Simulation summary

PBEsol+U gives CaNb₃O₈ in No. 8 (remark: signs depend on the cell's orientation) a piezoelectric constant e31 of -0.28 C m⁻², a piezoelectric constant e32 of -0.28 C m⁻², a piezoelectric constant e33 of -0.59 C m⁻² and a piezoelectric constant e35 of 0.00 C m⁻².